Calculated properties

Formula	System	Functional	Remark	Result
8-formula-unit perovskite SrHfO3 cell containing 2 K substituted for Sr and 1 vacant O site	lowest in energy of the configurations tested, no applied stress, space group Pm, referred to pseudocubic axes a ≤ b ≤ c	PBEsol on r²SCAN+rVV10 geometries	not checked against measurements	mean Born effective charge Z*aa of Sr 2.41 e; average Z*bb(Sr) 2.53 e; site-averaged BEC of Sr along c 2.53 e; mean Born effective charge Z*aa of K 1.24 e; average Z*bb(K) 1.14 e; site-averaged BEC of K along c 1.19 e
Sr4Ti3O10 in the Ruddlesden-Popper structure with lanthanum and sodium dopants on strontium sites (2 La and 2 Na in 2 formula units)	lowest arrangement found, stress-free, space group Pc, the ideal Ruddlesden-Popper cell's axes a ≤ b	PBEsol on r²SCAN+rVV10 geometries	not checked against measurements; the Ruddlesden-Popper cell can't hold tilts that may lower it; its symmetry isn't settled	mean Born effective charge Z*aa of Sr 2.45 e; average Z*bb(Sr) 2.45 e; site-averaged BEC of Sr along c 2.82 e; mean Born effective charge Z*aa of Na 1.09 e; average Z*bb(Na) 1.09 e; site-averaged BEC of Na along c 1.51 e